Computed values

Task: estimate the DFT (LDA) result for a (0001) slab of nickel selenide NiSe (around 8 Å in thickness).
Answer: density of states within about 0.2 eV of the Fermi energy 0.815 states/eV per atom

Q: What does vdW-DF-cx give for the (110) facet of Mg-Hf-Ni-Zn compound MgHfNiZn [F4̄3m] (11.1 Å thick)?
A: The work function Φ is 3.65 eV.

Q: What does vdW-DF-cx give for the (101) facet of Ca-Ni-Cu compound CaNi₂Cu₄ [I4/mmm] (3.8 Å thick) (remark: doubtful)?
A: The density of states within about 0.2 eV of the Fermi energy is 0.828 states/eV per atom.

Task: estimate the DFT-r2SCAN result for the (100) facet of La₃N₃Pd₂Si₂ [I4/mmm] (7.7 Å thick).
Answer: work function Φ 2.86 eV

Q: What does DFT-HSE06 give for a neutral Zn vacancy (site 2 of 3) in MgZn3S2Te2 [Pm] (32-atom cell, from the pure elements) (remark: doubtful: it includes the strain energy of another functional's geometry)?
A: The defect formation enthalpy ΔHf is 3.43 eV.

Q: What does DFT-HSE06 give for the palladium iridium telluride PdIrTe₃ [Cmc2₁] (remark: doubtful: it includes the strain energy of another functional's geometry)?
A: The formation enthalpy is -0.43 eV atom⁻¹.

Task: estimate the DFT-PBEsol result for a P-on-Si substitution (PSi) (site 2 of 9) in C₂GeSi₉ [Pmm2] (1 of 36 replaced).
Answer: substitution energy E_sub -0.41 eV

Q: What does DFT-PBEsol give for the (100) facet of SbSeZr [Immm] (9.4 Å thick)?
A: The work function Φ is 4.08 eV.

Task: estimate the DFT-HSE06 result for the Hf-Ti-In compound Hf₃Ti₂In₃ [P6₃/mcm] (remark: doubtful: it includes the strain energy of another functional's geometry).
Answer: formation enthalpy -0.19 eV atom⁻¹

Task: estimate the r2SCAN+rVV10 result for a neutral C vacancy defect (VC) (site 3 of 5) in zirconium tantalum tungsten carbide Zr₂Ta₂WC₅ [Cm] (30-atom host supercell).
Answer: density of states within about 0.4 eV of the Fermi energy 0.297 states/eV per atom

Q: What does WC give for Ca3PClBr2 [P4/mmm]?
A: The cell volume per atom is 27.2 Å³/atom.

Task: estimate the r2SCAN+SOC result for neutral antisite Zn on the La sublattice (ZnLa) in La-Zn-Ga-Al compound La₂Zn₄GaAl₃ [P4̄m2] (pure-element reservoirs, 30-atom supercell) (remark: doubtful: it includes the strain energy of another functional's geometry).
Answer: defect formation enthalpy ΔHf 4.26 eV

Q: What does PBE0-1/3 give for As₃Ga₆PSb₂ [C222]?
A: The calculated max. energy gap near EF is 1.971 eV and the calculated highest occupied to lowest unoccupied eigenvalue gap is 1.971 eV.

Task: estimate the r2SCAN+rVV10 result for the (112̄0) facet of As₄Ga₄HgS [R3m] (8.0 Å thick).
Answer: electron affinity 3.89 eV

Q: What does DFT (LDA) give for a neutral Li vacancy defect (VLi) in lithium calcium rhenium oxide LiCa₂ReO₆ [C2/m] (40-atom host supercell) (remark: doubtful: the moment doesn't fit the electron count, so bands are partly filled on this k-mesh)?
A: The calculated max. energy gap near EF is 2.035 eV and the calculated highest occupied to lowest unoccupied eigenvalue gap is 0.000 eV.

Task: estimate the DFT-HSE06 result for a neutral Bi-on-Se antisite (site 1 of 2) in Sc4BiSe3 [Pmmm] (32-atom cell, from the pure elements) (remark: doubtful: it includes the strain energy of another functional's geometry).
Answer: defect formation enthalpy ΔHf 2.06 eV

Q: What does r2SCAN+rVV10 give for the Zr-Sc-Pt-Zn compound ZrSc₇Pt₄Zn₂ [Cm] (pair arrangement: intermediate) (remark: doubtful: it includes the strain energy of another functional's geometry)?
A: The pairwise interaction energy ΔE_int (positive = repulsive) is -0.133 eV.

Task: estimate the DFT-HSE06 result for the hafnium oxide Hf₃O [P6₃22].
Answer: calculated energy gap 0.00 eV

Task: estimate the SevenNet-0 (machine-learned potential) result for the (101̄0) facet of lithium niobium fluoride Li₂NbF₆ [P3̄1m] (12.8 Å thick).
Answer: γ_surf 0.30 J m⁻²

Q: What does r2SCAN+rVV10 give for F₂MgMn₂O₈P₂ [P1̄]?
A: The max. atomic spin moment ms is 3.472 μB.

Task: estimate the HISS result for the (001) surface of Na5GaGe2 [P21/m] (8.1 Å film).
Answer: calculated energy gap 0.72 eV

Q: What does DFT-r2SCAN give for the (100) facet of Y-Zn-Ga compound Y₄ZnGa₃ [Imm2] (4.0 Å thick)?
A: The mean NN distance is 2.699 angstrom, the slab thickness between the outermost nuclei is 3.207 angstrom and the closest atom–atom distance is 2.482 angstrom.

Q: What does SG4 give for the (010) facet of cesium potassium carbide CsKC₂ [Pnma] (11.7 Å thick)?
A: The calculated smallest direct gap is 2.430 eV.

Q: What does MS1 give for the cesium cadmium iron fluoride Cs₄CdFeF₈ [Cmmm] (remark: doubtful: it includes the strain energy of another functional's geometry)?
A: The mixing enthalpy with respect to I4/mmm Cs₂CdF₄ and I4/mmm Cs₂FeF₄ is -2.430 meV/atom.